{"compound": "Hf2Te", "space_group": "No. 12", "system": "(001) in-plane biaxial strain of +2%", "method": "r2SCAN meta-GGA", "unit-cell edge length a [Å]": 15.55, "b-axis length [Å]": 3.827, "unit-cell edge length c [Å]": 9.953, "mass density [g/cm3]": 10.87, "nearest-neighbor distance averaged over all atoms [Å]": 2.931, "minimum distance from Hf to its nearest neighbors [Å]": 2.894}
{"compound": "SrNiCuSi", "space_group": "No. 160", "method": "SevenNet-l3i5 (machine-learned potential)", "lowest optical phonon frequency at Γ (imaginary shown as negative) [cm⁻¹]": 78.17}
{"compound": "In2AlN3", "space_group": "Cm", "method": "DFT-LDA", "me* [m_e]": 0.10}
{"compound": "Ta5W2", "space_group": "No. 12", "method": "MACE-MPA-0 (machine-learned potential)", "E_form [eV/atom]": -0.1}
{"compound": "Sr2Cu2MgO2Se2", "space_group": "No. 139", "system": "P = 16 GPa", "method": "HSE06 hybrid DFT", "volume change [%]": -14.28}
{"compound": "MnIrCoPb", "space_group": "F-43m", "system": "on the lattice of MnIrCoGe", "method": "r2SCAN meta-GGA", "elastic tensor component C12 [GPa]": 342.1, "elastic tensor component C44 [GPa]": 153.1, "maximum local spin moment [μB]": 3.540, "Voigt-Reuss-Hill Poisson ratio ν_VRH": 0.386, "polycrystalline longitudinal elastic wave velocity vl [km/s]": 5.471, "transverse sound velocity vt of the polycrystalline aggregate [km/s]": 2.355}
{"compound": "Ta2Au2C", "space_group": "No. 166", "method": "vdW-DF3-opt2", "calculated energy band gap [eV]": 0.0}
{"compound": "Pb4Zr3TiO12", "space_group": "P4/mmm", "system": "at 2 GPa", "method": "r2SCAN meta-GGA", "remark": "doubtful", "unit-cell edge length c [Å]": 16.32}
{"compound": "Ca3CePd4", "space_group": "No. 123", "method": "MACE-MPA-0 (machine-learned potential)", "atomic volume [Å3/atom]": 22}
{"compound": "CO2", "space_group": "Pbcn", "system": "at 2 GPa", "method": "HSE06+D3", "lowest optical phonon frequency at Γ (imaginary shown as negative) [cm⁻¹]": -31.51}
{"compound": "MnPd11", "space_group": "No. 71", "system": "(001) in-plane biaxial strain of -1.6%", "method": "r2SCAN meta-GGA", "remark": "not the ground state", "magnetic moment [μB/atom]": 0.6}
{"compound": "HfZrTi2O8", "space_group": "Cm", "system": "-0.8% biaxial strain in the (001) plane", "method": "r2SCAN meta-GGA", "unit-cell edge length a [Å]": 10.77, "b-axis length [Å]": 3.895, "unit-cell edge length c [Å]": 7.761, "mass density [g/cm3]": 5.358, "nearest-neighbor distance averaged over all atoms [Å]": 1.956, "minimum distance from Zr to its nearest neighbors [Å]": 2.014}
{"compound": "FeCo4Cu3", "space_group": "No. 47", "method": "PBEsol+SOC", "magnetic moment [μB/atom]": 1.1}
{"compound": "C3H3BrN2Se3", "space_group": "No. 11", "method": "MACE-MPA-0+D3(BJ) (machine-learned potential)", "remark": "doubtful: it relaxed to a cell whose proportions differ from the given one's by over 8%", "E_form [eV/atom]": 0.2}
{"compound": "P8Se11O", "space_group": "No. 1", "method": "MACE-MPA-0+D3(BJ) (machine-learned potential)", "GH [GPa]": 9.21, "E_Hill [GPa]": 23.68, "Voigt-Reuss-Hill Poisson ratio ν_VRH": 0.285}
{"compound": "Ag2S (silver sulphide)", "space_group": "No. 63", "method": "PET-OMAD-S (machine-learned potential)", "K0 [GPa]": 45}
{"compound": "Ag5Pd5Sn2", "space_group": "No. 47", "method": "HSE06 hybrid DFT", "calculated energy band gap [eV]": 0.0}
{"compound": "K2SnAs2", "space_group": "Ibam", "system": "-0.8% uniaxial strain along [010]", "method": "HSE06 hybrid DFT", "unit-cell edge length a [Å]": 7.348, "b-axis length [Å]": 13.37, "unit-cell edge length c [Å]": 6.948, "mass density [g/cm3]": 3.374, "nearest-neighbor distance averaged over all atoms [Å]": 2.922, "minimum distance from K to its nearest neighbors [Å]": 3.361}
{"compound": "Cd7HgS7Se", "space_group": "No. 160", "method": "SevenNet-l3i5 (machine-learned potential)", "lowest optical phonon frequency at Γ (imaginary shown as negative) [cm⁻¹]": 17.20}
{"compound": "AgPtCuAl5", "space_group": "No. 99", "system": "+1.5% axial strain in the [001] direction", "method": "HSE12", "calculated energy band gap [eV]": 0.0}
{"compound": "CsRbPtH4", "space_group": "No. 119", "method": "mTASK", "calculated energy band gap [eV]": 5.0}
{"compound": "Mn3Sn", "space_group": "Fm-3m", "method": "BEEF-vdW", "remark": "not the ground state", "magnetic moment [μB/atom]": 1.8}
{"compound": "Hf3Fe4Sn", "space_group": "No. 166", "method": "HSE06 hybrid DFT", "calculated minimum direct band gap [eV]": 1.447, "harmonic average of the effective mass of holes over crystal directions [m_e]": 0.409}
{"compound": "HfTi2Fe3Co3Ga3", "space_group": "No. 44", "method": "DFT (PBEsol)", "E_form [eV/atom]": -0.5}
{"compound": "HgP2", "space_group": "P63/mmc", "system": "+1% biaxial strain in the (0001) plane", "method": "HSE06+D3", "atomic volume [Å3/atom]": 23}
{"compound": "Ta2GeSeTe", "space_group": "No. 156", "method": "rev-vdW-DF2", "lowest optical phonon frequency at Γ (imaginary shown as negative) [cm⁻¹]": 83.21}
{"compound": "Ba2Sc2Sn2O", "space_group": "I4/mmm", "method": "DFT (PBEsol)", "atomic volume [Å3/atom]": 27}
{"compound": "BaMg2Si2O7", "space_group": "No. 15", "system": "-1% axial strain in the [100] direction", "method": "r2SCAN meta-GGA", "calculated minimum direct band gap [eV]": 5.557}
{"compound": "pyrite-type MgSe2", "space_group": "No. 205", "method": "MACE-MPA-0 (machine-learned potential)", "remark": "doubtful: it includes the strain energy of another functional's geometry", "E_form [eV/atom]": -0.8}
{"compound": "MnGe3Te4", "space_group": "No. 166", "method": "MACE-MPA-0 (machine-learned potential)", "E_form [eV/atom]": -0.1}
{"compound": "Mo2CrPtN", "space_group": "No. 123", "method": "DFT-LDA", "E_form [eV/atom]": -0.5}
{"compound": "KCu3S2", "space_group": "No. 166", "method": "DFT (PBEsol)", "E_form [eV/atom]": -0.3}